DFT results

Formula  Symmetry  Case  Theory  Remark  Marcus barrier for electron capture in charge state 0 [eV]
monoclinic HfO2  P21/c  Nb on Hf's site next to Si on Hf's site, net spin 1 μB at charge 0 and 2 μB at charge -1, in a metastable form at charge 0  DD-r2SCAN  such barriers missed their lab check, and real ones can be far lower  0.24